1. A15 Nb3Pt [Pm-3n], Zn substituting for Pt, 1 in 8: vdW-DF2 DOS within ~0.4 eV of EF 1.046 states/eV per atom
2. Sr2FeO3Br [P4/nmm], sheet, 2 layers: rev-vdW-DF2 DOS within ~0.2 eV of EF 0.426 states/eV per atom, spin polarization near the Fermi level -77.87 %, highest spin magnetic moment among all atomic sites 3.415 Bohr magnetons
3. monoclinic intermetallic Zr3Zn4In2 [C2/m, #12]: MACE-MPA-0 (machine-learned potential) ΔHf -0.3 eV/atom
4. tetragonal intermetallic Hf5Pd3 [P4/mmm, #123], (110) face, 4.6 Å film: r2SCAN+SOC computed band gap 0.0 eV
5. ZrNb2Al [P4/mmm], neutral Nb interstitial, 32-atom cell, from the pure elements: OFR2 (remark: doubtful: it includes the strain energy of another functional's geometry) E_form 1.7 eV
6. tetragonal strontium iridium nickel antimonide SrIrNiSb2 [P4/nmm, #129], (100) face, 13.6 Å film: HSE06 computed band gap 0.0 eV
7. Mg2Cd4S2Te3Se [C2]: PBEsol (remark: doubtful: the cell and its end members may not have kept one structure) enthalpy of mixing ΔH_mix from the Immm end members MgCd2SSe2 and MgCd2STe2 5.452 meV atom⁻¹
8. orthorhombic chromium cobalt boride CrCoB [Fmmm, #69]: SevenNet-l3i5 (machine-learned potential) mean atomic volume 9 Å³ per atom
9. Au13Ag3 [Amm2], Li substituting for Ag (next to 2 Ag and 10 Au), 1 in 6: PET-OMat-S (machine-learned potential) substitutional energy -1.2 eV
10. Ta2Mo5 [R-3m]: EAM (force field) C44 103.8 GPa, Voigt-Reuss-Hill Poisson ratio ν_VRH 0.311, longitudinal wave velocity of the polycrystalline aggregate 5.566 km/s, transverse elastic wave velocity in the polycrystal 2.913 km/s, ΘD (elastic) 383.3 K
11. monoclinic ordered In0.5Al0.5S [C2, #5], (100) face, 10.0 Å film: HSEsol (remark: doubtful: it includes the strain energy of another functional's geometry) E_surf 0.1 J m-2
12. orthorhombic intermetallic Y5Rh2Au [Fmmm, #69], neutral gold on the yttrium site (4-fold site), 32-atom cell, from the pure elements: r²SCAN E_form -0.9 eV
13. trigonal ordered AlAs0.5Sb0.5 [P3m1, #156]: r2SCAN+D3(BJ)+SOC directional harmonic mean hole mass ⟨1/mh*⟩⁻¹ 0.249 mₑ
14. inverse Heusler Fe2CoSi, (110) face, 5.9 Å film: BEEF-vdW WF 5.0 eV
15. Sn2OF2 [C2/m]: HSE06 computed maximum bandgap in the neighbourhood of the Fermi energy 3.150 eV, computed energy separation between the highest filled and lowest empty states 3.150 eV
16. trigonal hafnium indium nitride Hf6In2N [P-3m1, #164], (0001) face, 10.2 Å film: r2SCAN+SOC computed band gap 0.0 eV
17. HfCoSi3 [Cmmm]: SevenNet-l3i5 (machine-learned potential) mean atomic volume 15 Å³ per atom
18. hexagonal intermetallic Ti2ZnAl3 [P6_3/mmc, #194], neutral titanium monovacancy, 36-atom cell: vdW-DF2 DOS within ~0.4 eV of EF 0.655 states/eV per atom
19. trigonal magnesium lead tin selenide MgPbSnSe3 [P3m1, #156], (11-20) face, 6.2 Å film: HSE06 E_surf 0.4 J m-2
20. tetragonal barium gold silicide BaAu3Si [I4mm, #107], gold-site platinum (9-fold site), 1 in 15: r2SCAN+SOC (remark: doubtful: it includes the strain energy of another functional's geometry) substitutional energy -0.2 eV
21. tetragonal intermetallic Fe4NiAl5 [P4/mmm, #123]: r²SCAN (remark: doubtful: it relaxed to a cell whose proportions differ from the given one's by over 8%; without LO-TO splitting) highest phonon wavenumber at q = 0 (without LO–TO splitting) 396 1/cm
22. MgBeSi2P4 [I-4], Cd substituting for Mg, 1 in 4: MACE-MPA-0 (machine-learned potential) substitutional energy 0.8 eV
23. hexagonal potassium zinc phosphide KZnP [P6_3/mmc, #194], (11-20) face, 4.0 Å film: HSE06 E_vac − E_CBM 1.3 eV
24. ScSi2NbO8 [I-4], Bi substituting for Si (site 2 of 2), 1 in 4: PBEsol substitutional energy 6.6 eV